First-principles data

## Ti (titanium) (No. 191)
WC results
D(E) averaged from about 0.4 eV below to about 0.4 eV above EF: 1.190 states/eV per atom

## HgP₂ (No. 164), neutral Hg vacancy (VHg), 27-site supercell
rVV10 results
D(E) averaged from about 0.4 eV below to about 0.4 eV above EF: 0.041 states/eV per atom

## WCrFe (No. 74), Nb at the W position (NbW), 1 out of 12
HISS results
remark: doubtful: the cells may differ in a second way, such as a distortion that only some of them made, so their differences needn't come from the stated change
D(E) averaged from about 0.4 eV below to about 0.4 eV above EF: 0.520 states/eV per atom

## delta-Pd₂Al₃, Cu at the Al position (CuAl) (11-fold site), 16.7% Cu doping
DFT-PBEsol results
D(E) averaged from about 0.4 eV below to about 0.4 eV above EF: 0.351 states/eV per atom

## Mg2HfPt3 (P-3m1)
DFT-PBEsol results
D(E) averaged from about 0.4 eV below to about 0.4 eV above EF: 0.460 states/eV per atom

## ScGaAl (No. 187), Cd at the Ga position (CdGa), 1 out of 12
DFT-HSE06 results
remark: doubtful
D(E) averaged from about 0.4 eV below to about 0.4 eV above EF: 0.294 states/eV per atom

## CaMg₄Ir (No. 51), neutral Ir antisite on the Mg site (IrMg) (site 1 of 3), 24-site supercell
DFT-PBEsol results
D(E) averaged from about 0.4 eV below to about 0.4 eV above EF: 0.544 states/eV per atom

## PdNi₇Ge₂Si₆ (No. 6), neutral Ge antisite on the Ni site (GeNi) (next to 2 Ni, 2 Pd and 6 Si), 32-site supercell
HSE03 results
D(E) averaged from about 0.4 eV below to about 0.4 eV above EF: 0.279 states/eV per atom

## ZrTiSe₂Te₂ (No. 156), S at the Te position (STe) (next to 3 Ti), 1 out of 8
r2SCAN+D3(BJ) results
D(E) averaged from about 0.4 eV below to about 0.4 eV above EF: 0.348 states/eV per atom

## BaCa₂RuFe₂O₉ (No. 156)
PBEsol+U results
D(E) averaged from about 0.4 eV below to about 0.4 eV above EF: 0.522 states/eV per atom
spin polarization ratio near the Fermi energy: 27.22 %
maximum site-projected spin moment: 4.034 Bohr magnetons

## Mo₂V₂S₅Te₃ (No. 8), Sb at the Te position (Sb_{Te}) (site 3 of 3), 1 out of 6
HSE03 results
D(E) averaged from about 0.4 eV below to about 0.4 eV above EF: 0.347 states/eV per atom

## BaIrIn₂ (No. 160)
DFT-PBEsol results
D(E) averaged from about 0.4 eV below to about 0.4 eV above EF: 0.560 states/eV per atom